First-principles data

Calculations on FeZn6 in #225 (ε_biax = +2% in the (111) plane) with PBEsol+DMFT yield a calculated electronic band gap of 0.00 eV. With PBEsol0, we obtain for SnGeSc4Te8 in #160 a calculated electronic band gap of 1.76 eV. With HSE, we obtain for double perovskite NaLa2TaO6 ((100) plane strained biaxially by +2.4%, remaining dimensions unchanged) a calculated electronic band gap of 5.57 eV. Calculations on TaNb2MoC4 in #8 ([100], [010] shear strain component = +5.4%) with GGA-PBEsol yield a calculated electronic band gap of 0.00 eV. With HSE, we obtain for Hf3P4 in #12 a calculated electronic band gap of 0.00 eV. Calculations on Fe2Mn in #12 (-1.5% uniaxial deformation along [010]) with r²SCAN yield a calculated electronic band gap of 0.00 eV. Calculations on Bi3As5Te6 in #6 with HSE yield a calculated electronic band gap of 0.00 eV. With WC, we obtain for V3IrN in Pm-3m a calculated electronic band gap of 0.00 eV.